Calculations on wurtsalt ZnZrN$_{2}$ (11$\bar{2}$0) (thickness t = 9.8 Å) with SCAN+rVV10 yield an ionization energy of 4.6 eV.
With MS0, we obtain for RbInPo (110) (Cmcm, no. 63) (thickness t = 8.9 Å) an ionization energy of 4.1 eV.
With HSE06 hybrid DFT, we obtain for KHI$_{2}$ (100) (I4/mcm, no. 140) (thickness t = 11.8 Å) an ionization energy of 6.6 eV.
With HISS, we obtain for Sr$_{3}$BeN$_{2}$O (110) (P4/mmm, no. 123) (thickness t = 7.9 Å) an ionization energy of 3.5 eV.
With DFT-LDA, we obtain for a sheet of Mo2STe3 (Pmn21) (2 layers) (remark: doubtful) an ionization energy of 4.5 eV.
Calculations on Cs$_{2}$K$_{2}$HgSb$_{2}$ (11$\bar{2}$0) (R$\bar{3}$m, no. 166) (thickness t = 12.2 Å) with TM yield an ionization energy of 2.8 eV.
Calculations on Cs$_{2}$InCrI$_{6}$ (110) (Fm$\bar{3}$m, no. 225) (thickness t = 8.3 Å) with r2SCAN meta-GGA (remark: not the ground state) yield an ionization energy of 6.0 eV.
With optB88-vdW, we obtain for arsenopyrite-type rhodium diphosphide (100) (P2$_{1}$/c, no. 14) (thickness t = 15.8 Å) an ionization energy of 5.4 eV.
With HSE06 hybrid DFT, we obtain for GaAl$_{3}$As$_{3}$Sb (11$\bar{2}$0) (P3m1, no. 156) (thickness t = 8.2 Å) an ionization energy of 5.6 eV.
Calculations on a (010) film of IrAsTe (about 12 Å thick) with optB86b-vdW yield an ionization energy of 5.2 eV.
With HISS, we obtain for Sn-site In (In$_\text{Sn}$) in a sheet of SnAt$_{2}$ (1-in-12 replacement) an ionization energy of 5.4 eV.
Calculations on a (11$\bar{2}$0) thin film of In$_{4}$NP$_{3}$ (around 10 angstroms thick, outermost phosphorus swapped out for antimony) with HISS yield an ionization energy of 5.5 eV.